Calculated properties

Q: What does DFT-HSE06 give for Sc2MgZn (P4/mmm) (on the lattice of Sc2AgZn)?
A: The density of states within about 0.2 eV of the Fermi level is 0.725 states/eV per atom and the mean Fermi velocity is 3.503 10⁵ m/s.

Task: estimate the HISS+SOC result for orthorhombic intermetallic Sr2IrZn (Amm2).
Answer: density of states within about 0.2 eV of the Fermi level 0.405 states/eV per atom and mean Fermi velocity 4.671 10⁵ m/s

Task: estimate the DFT-PBEsol result for tetragonal barium iridium germanide BaIrGe3 (I4mm).
Answer: density of states within about 0.2 eV of the Fermi level 0.360 states/eV per atom, Drude plasma energy (mean over directions) 3.902 eV, Drude plasma energy (in the basal plane) 3.611 eV, Drude plasma energy (along c) 4.427 eV, resistivity times mean free path, ρλ (mean over directions) 20.50 10⁻¹⁶ Ω m² and resistivity times mean free path, ρλ (in the basal plane) 24.66 10⁻¹⁶ Ω m²

Q: What does HISS give for tetragonal intermetallic LaAu4ZnIn (I-4m2)?
A: The density of states within about 0.2 eV of the Fermi level is 0.347 states/eV per atom.

Task: estimate the MS2 result for tetragonal strontium gold copper silicide SrAuCuSi2 (I-4m2) (+1.6% uniaxial strain parallel to [001]).
Answer: density of states within about 0.2 eV of the Fermi level 0.301 states/eV per atom

Task: estimate the DFT-HSE06 result for tetragonal intermetallic SrAu2CuSn (I-4m2).
Answer: density of states within about 0.2 eV of the Fermi level 0.329 states/eV per atom

Q: What does r2SCAN-L give for orthorhombic HgAu2GeS2Te2 (Fmm2)?
A: The density of states within about 0.2 eV of the Fermi level is 0.068 states/eV per atom.

Task: estimate the DFT-r2SCAN result for cubic intermetallic ScNi4Au (F-43m) (+3.6% uniaxial deformation along [111], cell otherwise fixed).
Answer: density of states within about 0.2 eV of the Fermi level 0.981 states/eV per atom, energy relative to the unstrained cell 14.42 meV/atom and uniaxial stress, positive in tension 9.515 GPa

Q: What does DFT-r2SCAN give for SrAgCuZn (R3m)?
A: The density of states within about 0.2 eV of the Fermi level is 0.423 states/eV per atom, the mean Fermi velocity is 7.790 10⁵ m/s, the Drude plasma energy (mean over directions) is 6.053 eV, the Drude plasma energy (in the basal plane) is 7.016 eV, the resistivity times mean free path, ρλ (mean over directions) is 12.21 10⁻¹⁶ Ω m² and the resistivity times mean free path, ρλ (in the basal plane) is 9.455 10⁻¹⁶ Ω m².

Task: estimate the DFT-HSE06 result for TaSi2 (P4/nmm) (on the lattice of TaGe2).
Answer: density of states within about 0.2 eV of the Fermi level 0.336 states/eV per atom

Q: What does r2SCAN+SOC give for tetragonal intermetallic NbZn6Sn (P4/mmm) (fixed NbPd6Sn cell)?
A: The density of states within about 0.2 eV of the Fermi level is 0.344 states/eV per atom.

Task: estimate the DFT-HSE06 result for rhombohedral vanadium niobium carbide VNb2C2 (R-3m).
Answer: density of states within about 0.2 eV of the Fermi level 0.307 states/eV per atom

Q: What does DFT (LDA) give for tetragonal intermetallic AuCu2Zn (I-4m2)?
A: The density of states within about 0.2 eV of the Fermi level is 0.277 states/eV per atom and the mean Fermi velocity is 11.46 10⁵ m/s.

Task: estimate the DFT-PBEsol result for tetragonal intermetallic Fe4Pt5 (I4/mmm).
Answer: density of states within about 0.2 eV of the Fermi level 1.042 states/eV per atom, spin polarisation near the Fermi level -51.84 % and largest spin moment on one atom 2.895 μB

Task: estimate the HISS result for ZrSi4C2Ge3 (Imm2).
Answer: density of states within about 0.2 eV of the Fermi level 0.151 states/eV per atom

Q: What does DFT-PBEsol give for orthorhombic intermetallic SrYAl2 (Amm2)?
A: The density of states within about 0.2 eV of the Fermi level is 0.643 states/eV per atom, the mean Fermi velocity is 3.239 10⁵ m/s, the shear modulus (Hill average) is 27.28 GPa, the Young's modulus (Hill average) is 66.79 GPa, the Drude plasma energy (mean over directions) is 2.754 eV and the resistivity times mean free path, ρλ (mean over directions) is 26.85 10⁻¹⁶ Ω m².